Task: estimate the HSE06 result for LaCuAl$_{2}$Ga intermetallic [No. 107] ((001)-plane biaxial strain: -3%).
Answer: volume per atom 18.9 Å³ per atom

Task: estimate the rVV10 result for PtSe$_{3}$TeTi [No. 156] (remark: without LO-TO splitting).
Answer: highest Γ-point phonon frequency 259 cm-1

Q: What does PET-OMAD-S (machine-learned potential) give for BaSrCaAs$_{2}$ (barium strontium calcium arsenide) [No. 36]?
A: The volume per atom is 32.7 Å³ per atom.

Q: What does r2SCAN give for PbCdSe$_{2}$ (lead cadmium selenide) [No. 160]?
A: The calculated min. direct gap is 1.509 eV.

Q: What does r2SCAN+SOC give for AgK$_{2}$O$_{4}$Sb [No. 82] (+2% (001) biaxial strain, out-of-plane dimension fixed)?
A: The elastic strain energy is 4.964 meV/atom and the direction-averaged in-plane stress σ$_{ip}$ (positive for tension) is 2.074 GPa.

Task: estimate the PBEsol result for Ca2SnSe2S [Imm2].
Answer: E$_{f}$ -1.53 eV per atom

Task: estimate the r2SCAN result for TiNbMoCu intermetallic [No. 216] ((001)-plane biaxial strain: +1%).
Answer: crystal density 7.978 g/cm³, average nearest-neighbour interatomic distance 2.728 angstrom, minimum first-shell coordination distance d$_{min}$ of Nb 2.728 angstrom, d$_{max}$ from Nb to its first coordination shell 2.728 angstrom and ε$_{⊥}$ (normal to the (001) plane) -1.317 %

Q: What does PBEsol give for TiNbNi2Zn2 [P-3m1] (at 5 GPa) (remark: without LO-TO splitting)?
A: The highest Γ-point phonon frequency is 332 cm-1.